(10-10) Al<sub>3</sub>Cu<sub>2</sub>PtZr<sub>3</sub> surface (space group P-62m), 11.4 Å thick by r2SCAN+SOC (remark: doubtful: it includes the strain energy of another functional's geometry) => E<sub>surf</sub> 2.20 J/m2
NiCu (space group C2/m), (001) surface, 4.2 Å film by DFT (PBEsol) => E<sub>surf</sub> 2.15 J/m2